| compound | space group | system | functional | remark | result |
|---|---|---|---|---|---|
| trigonal indium gallium aluminum phosphide (InGaAlP₃) | P3m1, trigonal | lattice fixed to that of InGaAlAs₃ | PET-MAD-S 1.6 (machine-learned potential) | - | lowest zone-centre optic mode frequency (negative when imaginary) 67.48 cm-1 |
| tetragonal ordered MnSe₀.₂Te₀.₈ | I-4m2, tetragonal | spin polarization neglected | DFT-r2SCAN | doubtful: it relaxed to a cell whose proportions differ from the given one's by over 8% | D(E) averaged from about 0.4 eV below to about 0.4 eV above EF 1.460 states/eV per atom; energy relative to the FM-initialized state 2546 meV per Mn atom |